a tetragonal CoRu3V4(110) slab (space group P4/mmm, #123) (10.5 Å thick film) was studied in GGA-PBEsol, where its vacuum work function equals 4.68 eV.
a hexagonal B6MgSc2(10-10) slab (space group P6/mmm, #191) (9.3 Å thick film) was studied in HSEsol, where its vacuum work function equals 3.92 eV.
Within HSE, a hexagonal SeTi(11-20) slab (space group P-6m2, #187) (10.1 Å thick film) is found to have a theoretical bandgap of 0.00 eV.
Within MACE-MPA-0 (machine-learned potential), In substituting for Si in hexagonal Pt3Si2Sr (space group P6/mmm, #191) (1/12 substitution) is found to have an energy of substitution of 0.22 eV.
Neutral interstitial Bi in trigonal Bi2In6Ni (space group P31m, #157) (cell size N_atoms = 27) was studied in GGA-PBEsol (remark: doubtful: the cell, or its vacuum, may be too small for this result), where its near-Fermi-level density of states (DOS, window half-width ≈ 0.4 eV) equals 0.453 states/eV per atom.
Within BEEF-vdW, an orthorhombic In2Pd(010) slab (space group Fddd, #70) (7.4 Å thick film) is found to have a vacuum work function of 4.34 eV.
Pt substituting for Cu in wurtzite-stannite Cu2GeS4Zn (space group Pmn2_1, #31) (1/8 substitution) was studied in HSE (remark: doubtful: it includes the strain energy of another functional's geometry), where its energy of substitution equals 1.65 eV.
monoclinic Ag6MgY (space group C2/m, #12) was studied in GAM, where its near-Fermi-level density of states (DOS, window half-width ≈ 0.4 eV) equals 0.392 states/eV per atom.
Within r²SCAN, rhombohedral Co3Ni2Ru2 (space group R3m, #160) is found to have a near-Fermi-level density of states (DOS, window half-width ≈ 0.4 eV) of 1.164 states/eV per atom, a near-EF spin polarization of -35.00 % and a largest atomic spin magnetic moment of 2.057 μB.
Neutral interstitial La in triclinic IrLa6P2Se3 (space group P-1, #2) (36 atoms per supercell, pure elements as reference) was studied in SOGGA (remark: doubtful: it includes the strain energy of another functional's geometry), where its formation enthalpy equals 2.07 eV.
Within PET-OMAD-S (machine-learned potential), a neutral Bi-on-Ca antisite (site 2 of 2) in Ca2SnBiO6 (space group R3) (30-atom cell, from the pure elements) is found to have a formation enthalpy of 3.19 eV.
Within GGA-PBEsol, Si substituting for Cu in stannite-type Cu2GeHgS4 (1/8 substitution) (remark: doubtful) is found to have an energy of substitution of 2.44 eV.
Within r²SCAN, the (11-20) surface of Mg2Cd3Te5 (space group R3m) (6.9 Å film) is found to have a valence band maximum below the vacuum level of 5.68 eV.
Within GGA-PBEsol, a monoclinic CuSScSe(110) slab (space group C2/m, #12) (10.7 Å thick film) is found to have a valence band maximum below the vacuum level of 5.26 eV.
Within GGA-PBEsol, Bi substituting for Ir in orthorhombic IrSiTa (space group Pnma, #62) (1/8 substitution) is found to have a near-Fermi-level density of states (DOS, window half-width ≈ 0.4 eV) of 0.445 states/eV per atom.
A neutral vacant Y site in tetragonal Hf2Rh3Y (space group P4/mmm, #123) (cell size N_atoms = 24) was studied in GGA-PBEsol, where its near-Fermi-level density of states (DOS, window half-width ≈ 0.4 eV) equals 0.638 states/eV per atom.